DFT results

MS2 predicts that Ga3AlP2NAs in #6 (remark: doubtful: it includes the strain energy of another functional's geometry) has an energy of formation of -0.33 eV per atom. r2SCAN gives Zr2TaSe6 in #12 (remark: doubtful: it includes the strain energy of another functional's geometry) an energy of formation of -1.32 eV per atom.